Simulation summary

Within r²SCAN+rVV10, Ag3Cl4F [Cc, No. 9] is found to have an average volume of silver atoms by Bader partitioning of 17.4 Å^3, an average volume of chlorine atoms by Bader partitioning of 26.3 Å^3 and an average volume of fluorine atoms by Bader partitioning of 15.6 Å^3.

TiPdAuZn [F-43m, No. 216] was studied in DFT-r2SCAN, where its formation energy per atom equals -0.48 eV per atom.

WMo3Te4Se4 [P3m1] was studied in r²SCAN+rVV10, where its electron DOS effective mass equals 1.9 mₑ, its effective density of states in the conduction band at room temperature equals 6.7e+19 cm^-3, its energy separation to the next conduction band equals 0.00 eV, its effective mass of a hole (m*h) equals 0.90 mₑ, its density of states effective mass of holes equals 1.4 mₑ and its Nv at room temperature equals 4.2e+19 cm^-3.

Within DFT-r2SCAN, Tm6Mn23 [Fm-3m, No. 225] is found to have a formation energy per atom of -0.12 eV per atom.

Within DFT-r2SCAN, Sr4MgRh3O12 [Im-3m, No. 229] is found to have a bare plasma frequency ωpl of 2.50 eV, a root-mean-square Fermi velocity of 3.12 ×10⁵ m/s, a ρλ of 34.0 ×10⁻¹⁶ Ω m² and a spin polarization P of the electric current of 54 %.

Rb2CeTbSe4 [P2/m, No. 10] was studied in r²SCAN+rVV10 (remark: 4f levels left out), where its energy above the convex hull equals 5 meV per atom, its mass density equals 5.16 g/cm³ and its net magnetic moment excluding Tb 4f moments equals 1 μB per formula unit.

HfCuGa [P-6m2, No. 187] was studied in DFT-r2SCAN, where its DOS at the Fermi level (SOC included) equals 0.20 per eV per atom.

Within DFT-r2SCAN, La3Rh4Pb13 [Pm-3n, No. 223] is found to have an electronic density of states at the Fermi level N(EF) of 0.37 per eV per atom.

In6PuO12 [R-3, No. 148] was studied in r²SCAN+U, where its average Bader charge of In equals 1.99 e, its average Bader charge of Pu equals 2.71 e and its average Bader charge of O equals -1.22 e.

C19H14Cl2N2O [P-1, No. 2] was studied in DFT-HSE06, where its calculated Eg^dir equals 2.60 eV and its calculated band gap with SOC equals 2.57 eV.

Within DFT-r2SCAN, Li8NpSe6 [R-3] is found to have a me* of 9.70 mₑ.

MnAg3Au6 [P-1, No. 2] was studied in DFT-r2SCAN, where its magnitude of ms(Mn) with SOC equals 4.29 Bohr magnetons.